Simulation summary

1. gaseous AsCl2(NiPr2)⁺, doublet, cation of: dichloro(diisopropylamino)arsine: ωB97X-D3(BJ) (remark: the ion is at best metastable) Hirshfeld charge of the arsenic atom 0.45 e, Hirshfeld charge per Cl atom -0.03 e, Hirshfeld charge of the NiPr₂ ligand 0.61 e, spin population (Hirshfeld) of the arsenic atom 0.01, Hirshfeld ρ_s per Cl atom 0.02, diisopropylamido-ligand Hirshfeld spin 0.95
2. gaseous AsCl2(hmds), name: (bis(trimethylsilyl)amino)dichloroarsine: ωB97X-D3(BJ) Hirshfeld charge of the arsenic atom 0.38 e, lowest Cl Hirshfeld atomic charge -0.15 e, highest Hirshfeld charge on any Cl atom -0.13 e, Hirshfeld fragment charge, hmds -0.09 e
3. gaseous AsH2(NiPr2)⁺, doublet, cation of: (diisopropylamino)arsine: ωB97X-D3(BJ) (remark: the ion is at best metastable) Hirshfeld charge of the arsenic atom 0.34 e, Hirshfeld charge on each terminal H atom bonded to the central As 0.03 e, Hirshfeld charge of the NiPr₂ ligand 0.60 e, spin population (Hirshfeld) of the arsenic atom 0.12, Hirshfeld spin population per terminal H on the central As 0.04, diisopropylamido-ligand Hirshfeld spin 0.83